DFT results

rubidium lead oxide (Rb<sub>2</sub>Pb<sub>2</sub>O<sub>3</sub>) [I2<sub>1</sub>3, No. 199] was studied in GW (G₀W₀@HSE06), where its calculated bandgap energy equals 3.39 eV. lithium platinum hydride (Li<sub>2</sub>Pt<sub>2</sub>H<sub>5</sub>) [Imma, No. 74] was studied in r²SCAN, where its formation energy per atom equals -0.37 eV/atom. O3-Na<sub>3</sub>Ni<sub>2</sub>SbO<sub>6</sub> was studied in r2SCAN+U, where its shear modulus equals 75 GPa and its elastic modulus equals 187 GPa. ruthenium vanadium telluride (RuVTe<sub>3</sub>) [P2<sub>1</sub>/m, No. 11] was studied in r2SCAN+rVV10 (remark: the magnetic order is undecided), where its maximum atomic magnetic moment μ<sub>max</sub> equals 0.30 μB, its magnetic polarization J equals 0.00 T, its absolute spin polarisation at the Fermi level equals 0.00 % and its magnetic energy difference ΔE = E<sub>other</sub> − E<sub>FM</sub> (lowest-energy other order) equals -0.9 meV per magnetic atom. Within r²SCAN, the (20-1) surface of iron aluminum germanide (Fe<sub>4</sub>AlGe) [C2/m, No. 12] is found to have a surface energy γ of 1.83 J/m2. Within r2SCAN+U, molybdenum oxide (Mo<sub>4</sub>O<sub>11</sub>) [Pmc2<sub>1</sub>, No. 26] is found to have a formation energy per atom of -1.93 eV/atom. As measured, Mo4O11 (mP60, P21/c) has a formation enthalpy of -2834 kJ/mol (single crystal, 298.15 K, derived from peritectic phase equilibrium). scandium iridium boride (ScIr<sub>3</sub>B<sub>2</sub>) [P6/mmm, No. 191] was studied in r²SCAN, where its density equals 13.85 g/cc, its signed distance to the hull of all other phases (positive above) equals 57 meV/atom, its energy of cohesion equals 6.98 eV/atom and its total density of states (TDOS) at E<sub>F</sub> equals 0.15 per eV per atom. The (201) surface of platinum hafnium silicide (Pt<sub>2</sub>HfSi) [Pnma, No. 62] was studied in r²SCAN, where its vacuum work function equals 4.54 eV. As3LuO9 [Cc, No. 9] was studied in HSE06, where its bulk modulus calculated with the HSE06 hybrid functional equals 33 GPa, its elastic shear modulus μ at the HSE06 level equals 25 GPa and its HSE06 Young's modulus equals 60 GPa. Na4RhO4 [I4/m] was studied in the RPA on the volume (on r2SCAN's orbitals), where its V<sub>0</sub> (RPA) equals 13.34 Å^3/atom. Within r²SCAN, Ba4BiInO8 [Cmmm] is found to have a density of 6.87 g/cc, a signed distance to the hull of all other phases (positive above) of -55 meV/atom and an energy of cohesion of 4.89 eV/atom. BaSrInSbO6 [F-43m] was studied in AFQMC on cohesion (against r2SCAN), where its change in cohesive energy on going from DFT to auxiliary-field QMC equals 0.00 eV/atom. Within r²SCAN, the tetragonal Mg<sub>2</sub>CoH<sub>5</sub> (101) surface (spin-paired calculation) is found to have a surface energy γ of 0.64 J/m2. Li<sub>2</sub>Zn(CO<sub>3</sub>)<sub>2</sub> [R-3, No. 148] was studied in r2SCAN+rVV10, harmonic, where its lowest Γ-point optical phonon frequency (r2SCAN, negative if imaginary) equals 129 cm-1, its highest Γ-point phonon frequency without LO-TO splitting (r2SCAN) equals 1422 cm-1, its r2SCAN frequency of the softest cell-doubling mode (imaginary shown as negative) equals 29 cm-1, its frequency of the leading phonon instability in r²SCAN (negative, 0 if no mode is unstable) equals 0 cm-1, its r²SCAN maximum phonon frequency ω<sub>max</sub> equals 1584 cm-1 and its average phonon frequency (r2SCAN) equals 553 cm-1. Within r²SCAN, K2GeTeO6 [Imma] is found to have a calculated direct gap E<sub>g</sub>^dir of 1.53 eV. Within r²SCAN, the (10-10) surface of titanium tantalum indium nitride (Ti<sub>3</sub>TaIn<sub>2</sub>N<sub>2</sub>) [P3m1, No. 156] is found to have a surface energy γ of 1.53 J/m2. intermetallic Fe<sub>2</sub>TaAl [P4/mmm, No. 123] was studied in PBEsol+DMFT at 600 K with a fixed double counting, paramagnetic, where its PM-state E<sub>gap</sub> (DMFT) equals 0.0 eV, its correlation-induced mass enhancement calculated with DMFT equals 1.52, its Sommerfeld constant per formula unit calculated within DMFT equals 4.6 mJ/(mol K²), its maximum instantaneous local moment along a single axis (DMFT) equals 1.69 μB and its max. long-lived local moment m<sub>z</sub> (DMFT, PM phase) equals 0.20 μB. Within PBEsol, Sc6Ni2Si [Immm] is found to have a net magnetic moment μ of 0.00 μ_B/atom. Within r²SCAN, the beta-Co<sub>2</sub>SiO<sub>4</sub> (110) surface is found to have a surface energy γ of 1.28 J/m2. iron cobalt silicide (Fe<sub>2</sub>Co<sub>3</sub>Si) [P-3m1, No. 164] was studied in the RPA on formation and cohesion (on r2SCAN's orbitals) (remark: from ferromagnetic hcp Co), where its E<sub>f</sub> (RPA) equals -0.205 eV/atom. the intermetallic Zr<sub>4</sub>Co<sub>2</sub>In<sub>5</sub> (100) surface [P2/m, No. 10] was studied in r²SCAN, where its vacuum work function equals 4.48 eV. LiVN2 [Pna21] was studied in r²SCAN, where its volume per atom equals 11.2 Å^3/atom. Within r2SCAN+rVV10, Li<sub>2</sub>Ca<sub>2</sub>P<sub>6</sub>O<sub>18</sub>·8H<sub>2</sub>O [P-1, No. 2] is found to have a net magnetic moment μ of 0.00 μ_B/atom. scandium osmium carbide (Sc<sub>3</sub>OsC<sub>4</sub>) [Immm, No. 71] was studied in r²SCAN, where its formation energy per atom equals -0.55 eV/atom. Within LDA, titanium chromium arsenide (TiCrAs) [P-62m, No. 189] (compare: mixture) is found to have a DFT-LDA atomic volume of 13.25 Å^3/atom, an E<sub>f</sub> (LDA) of -0.677 eV/atom and a maximum local magnetic moment (LDA) of 0.00 μB. Within r²SCAN, manganese cobalt gallium germanide (Mn<sub>2</sub>Co<sub>4</sub>GaGe) [R-3m, No. 166] is found to have a volume per atom of 11.4 Å^3/atom. Within r²SCAN, intermetallic VNiRh<sub>2</sub> [R-3m, No. 166] (remark: the magnetic order is undecided) is found to have a maximum atomic magnetic moment μ<sub>max</sub> of 0.50 μB, a magnetic polarization J of 0.11 T and an absolute spin polarisation at the Fermi level of 11 %. Within HSE06, Cu<sub>3</sub>SbTe<sub>4</sub> [I-42m, No. 121] is found to have a bulk modulus calculated with the HSE06 hybrid functional of 50 GPa, an elastic shear modulus μ at the HSE06 level of 23 GPa and a HSE06 Young's modulus of 60 GPa. tantalum gallium nitride (Ta<sub>2</sub>GaN) [P6<sub>3</sub>/mmc, No. 194] was studied in r²SCAN, where its density equals 13.60 g/cc, its signed distance to the hull of all other phases (positive above) equals 131 meV/atom, its energy of cohesion equals 6.56 eV/atom and its total density of states (TDOS) at E<sub>F</sub> equals 0.29 per eV per atom. intermetallic Zr<sub>6</sub>PtBi<sub>2</sub> [P-62m, No. 189] was studied in r²SCAN, where its formation energy per atom equals -0.61 eV/atom. Y<sub>2</sub>SiTe [I4<sub>1</sub>/amd, No. 141] was studied in r²SCAN, where its density equals 5.03 g/cc, its signed distance to the hull of all other phases (positive above) equals 61 meV/atom, its energy of cohesion equals 5.04 eV/atom and its total density of states (TDOS) at E<sub>F</sub> equals 0.12 per eV per atom. sulvanite-type Cu<sub>3</sub>VTe<sub>4</sub> was studied in r2SCAN+rVV10, where its net magnetic moment μ equals 0.00 μ_B/atom.